Calculated properties

We ran r²SCAN on the (100) surface of NaGdMnTiO6 (Pc) and found that its surface energy is 1.34 J/m². When the (011̄5) face of ZnBiO₃ (R3) is calculated with r²SCAN, the surface energy is 0.48 J/m². We ran r²SCAN on the (0001) face of Hf₇Ge₂N₁₀ (P3̄m1) and found that its surface energy is 0.10 J/m². When the (101) face of Ti₁₂La₁₄O₄₅ (P1) is calculated with r²SCAN, the surface energy is 1.12 J/m². When the (110) face of CsGe₂Cl₅ (Pmn2₁) is calculated with r2SCAN+rVV10, the surface energy is 0.17 J/m². When the (103) face of Ti₂MgN₃ (Immm) is calculated with r²SCAN, the surface energy is 1.34 J/m². We ran r²SCAN on the (411) surface of Ba3Ru4O12 (Im-3m) and found that its surface energy is 0.90 J/m². When the (112) face of Al₂Pd₂Sr (P4/nmm) is calculated with r²SCAN, the surface energy is 1.02 J/m². We ran r2SCAN+rVV10 on the (01-14) surface of Na2LiCl2 (P-3m1) and found that its surface energy is 0.25 J/m². We ran r²SCAN on the (111) surface of double perovskite Cs2AgInF6 (Fm-3m) (remark: may be polar) and found that its surface energy is 0.64 J/m². When the (112̄) face of Sr₂Br₃F₁₃ (P1̄) is calculated with r²SCAN, the surface energy is 0.15 J/m². We ran r2SCAN+rVV10 on the (210) face of cuprous sulfide (Pn3̄m) and found that its surface energy is 0.31 J/m². When the (121) face of PbGeO₄ (I4₁/a) is calculated with r²SCAN, the surface energy is 0.86 J/m². We ran r2SCAN+rVV10 on the (001) surface of Ge5AsTe4 (I4/mmm) and found that its surface energy is 0.28 J/m². We ran r²SCAN on the (111) surface of MgPdSn (Pnma) and found that its surface energy is 0.85 J/m². We ran r²SCAN on the (010) surface of Zn3Ti4Mo3O20 (P2/c) and found that its surface energy is 0.43 J/m². We ran r²SCAN on the (210) face of copper aluminum sulfide (Pna2₁) and found that its surface energy is 0.65 J/m². We ran r²SCAN on the (021) face of Zn₂TlK₃Si₂Te₈ (P222) and found that its surface energy is 0.27 J/m². When the (211) surface of CsRbCd3Te4 (Ima2) is calculated with r2SCAN+rVV10, the surface energy is 0.37 J/m². When the (310) face of Mo₄KO₆ (P4/mbm) is calculated with r²SCAN, the surface energy is 1.42 J/m². We ran r²SCAN on the (101̄2) face of Ag₄Li₅Sb₃ (P3m1) and found that its surface energy is 0.52 J/m². When the (111) face of zinc-blende silicon carbide is calculated with r²SCAN (remark: may be polar), the surface energy is 4.25 J/m². Experiment gives SiC (hexagonal, P63mc) a mean surface energy of 3 J/m². When the (201) surface of Ti4N3 (Cmmm) is calculated with r²SCAN, the surface energy is 1.69 J/m². When the (101̄0) face of Si₅C₂N₄ (P6₃cm) is calculated with r²SCAN, the surface energy is 2.91 J/m². We ran r2SCAN+rVV10 on the (110) face of TlRb₂P₇ (P1) (remark: may be polar) and found that its surface energy is 0.24 J/m². When the (111) surface of Mg4Pd5Sn4 (P-43m) (another cut) is calculated with GGA-PBEsol, the surface energy is 1.02 J/m². We ran GGA-PBEsol on the (212) face of Ga₂BeHf (P4/mmm) and found that its surface energy is 1.69 J/m². When the (211) face of A15 Mo₃Ge (Pm3̄n) is calculated with GGA-PBEsol, the surface energy is 2.72 J/m². When the (101) face of GaLuRbCsO₄ (I4̄) is calculated with r²SCAN, the surface energy is 0.79 J/m². We ran r²SCAN on the (331) face of Mo₂Hf (Fd3̄m) and found that its surface energy is 3.01 J/m². We ran r2SCAN+rVV10 on the (112) face of SnBeCu₂Te₄ (I4̄) (remark: may be polar) and found that its surface energy is 0.51 J/m². When the (101) face of GaTl₂Ge₂Si₂BO₁₂ (I4̄) is calculated with r²SCAN, the surface energy is 0.96 J/m².